{"formula": "silicon-I", "case": "Ag–H complex (Ag_Si–H_i), charge -1, spin 1/2, about Cs symmetry, nucleus: Si with 3 Si at 2.31 to 2.32 Å and 1 Ag at 2.36 Å, 4.08 Å from the atom with the most spin", "xc": "hybrid DFT (HSE06)", "remark": "not fully relaxed; rough, as it's sensitive to the k-mesh; the isotropic part lacks core polarization", "isotropic ²⁹Si hyperfine parameter A_iso [MHz]": 13.5, "²⁹Si anisotropic hyperfine parameter b (with A∥ = a + 2b) [MHz]": -0.56}
{"formula": "beta-silicon nitride", "case": "Au at the Si position (Au_Si), charge +1, spin 1, about C1 symmetry, nucleus: Si with 4 N at 1.70 to 1.76 Å, 1.76 Å from the atom with the most spin", "xc": "DD-PBE0 on HSE06 geometries", "remark": "the isotropic part lacks core polarization", "isotropic ²⁹Si hyperfine parameter A_iso [MHz]": 6.59, "²⁹Si anisotropic hyperfine parameter b (with A∥ = a + 2b) [MHz]": -0.30}
{"formula": "4H-silicon carbide", "case": "Cu at the Si position (Cu_Si), 4H polytype, charge 0, spin 3/2, on the hexagonal site of Si, about C3v symmetry, nucleus: Si with 4 C at 1.86 to 1.89 Å, 3.09 Å from the atom with the most spin, mean of 6 alike", "xc": "hybrid DFT (HSE06)", "remark": "the isotropic part lacks core polarization", "isotropic ²⁹Si hyperfine parameter A_iso [MHz]": 5.19, "²⁹Si anisotropic hyperfine parameter b (with A∥ = a + 2b) [MHz]": -0.52}
{"formula": "α-quartz silica", "sg": "#154", "case": "C–N complex (C_Si–N_O), charge 0, spin 1/2, about C1 symmetry, nucleus: Si with 3 O at 1.61 to 1.62 Å and 1 N at 1.74 Å, 1.74 Å from the atom with the most spin", "xc": "PBEsol on HSE06 geometries", "remark": "the isotropic part lacks core polarization", "isotropic ²⁹Si hyperfine parameter A_iso [MHz]": 34.6, "²⁹Si anisotropic hyperfine parameter b (with A∥ = a + 2b) [MHz]": -0.95}
{"formula": "Si2N2O", "sg": "Cmc21", "case": "Ti on Si's site, charge -2, spin 1, about C1 symmetry, nucleus: Si with 1 O at 1.64 Å and 3 N at 1.64 to 1.75 Å, 3.01 Å from the atom with the most spin", "xc": "PBEsol on HSE06 geometries", "remark": "this charge is never the stable one; the ground state is unsure; the isotropic part lacks core polarization", "isotropic ²⁹Si hyperfine parameter A_iso [MHz]": -17.1, "²⁹Si anisotropic hyperfine parameter b (with A∥ = a + 2b) [MHz]": -0.45}
{"formula": "hafnon (hafnium silicate)", "case": "Si-site vacancy (V_Si), charge -2, spin 1, about C2 symmetry, nucleus: Si with 4 O at 1.62 to 1.63 Å, 3.73 Å from the atom with the most spin, mean of 2 alike", "xc": "PBEsol on HSE06 geometries", "remark": "this charge is never the stable one; the isotropic part lacks core polarization", "isotropic ²⁹Si hyperfine parameter A_iso [MHz]": -13.9, "²⁹Si anisotropic hyperfine parameter b (with A∥ = a + 2b) [MHz]": -1.58}